Calculated properties

1. MoPt3 (Pmmn): MEAM (force field) B0 257 GPa
2. InGa5N3As3 (Pmm2): SevenNet-0 (machine-learned potential) B0 58 GPa
3. LaCoGeN (P4/nmm): PET-OMat-S (machine-learned potential) B0 128 GPa
4. Sn2GeTeSe3 (P1), P1 order with 46% unlike pairs: PET-OMat-S (machine-learned potential) B0 27 GPa
5. MgMn5Se6 (P-62m): PET-OMat-S (machine-learned potential) B0 51 GPa
6. CaIn3 (Pm-3m), on the lattice of CaPb3: PBEsol B0 21 GPa
7. Mg4HfAg5 (P4/mmm): PET-OMat-S (machine-learned potential) B0 70 GPa
8. ordered W0.5Mo0.5 (Fd-3m): PET-OMat-S (machine-learned potential) B0 271 GPa
9. V4GaPb (P4/mmm): PET-MAD-S 1.6 (machine-learned potential) B0 138 GPa
10. SrAuO2 (Cmmm): r²SCAN B0 101 GPa
11. HfTiAl (P63/mmc): r²SCAN B0 120 GPa
12. Cr2ZnN (P6_3/mmc): PBEsol B0 170 GPa
13. Au7Pb (Fm-3m): EAM (force field) B0 130 GPa
14. BaYCo4P4 (P4/mmm), at 3 GPa: HSE06 B0 139 GPa
15. SrPtSn (P2_13): MACE-MPA-0 (machine-learned potential) B0 49 GPa
16. CuLi2IrH6 (P-3m1): PBEsol B0 40 GPa